| Compound | Symmetry | Theory | Formation energy per atom [eV atom⁻¹] |
|---|---|---|---|
| MoSi2-type Zr2Pd | I4/mmm | r2SCAN | -0.49 |
| monoclinic InGaSi₂S₂ | P2₁/m | HSE06 | -0.44 |
| Mg3ZrN2 | P-3m1 | r2SCAN | -1.02 |
| tetragonal Zn₄N₂Te | I4̄ | r2SCAN | -0.12 |
| ZnC4O4 | I-4 | r2SCAN | -0.72 |
| monoclinic RbBiSF₂ | C2/m | r2SCAN+rVV10 | -2.01 |
| orthorhombic PtAlSi | Pnma | PBE | -0.73 |
| tetragonal ordered SnSe₀.₅S₀.₅ | P4/mmm | r2SCAN+rVV10 | -0.42 |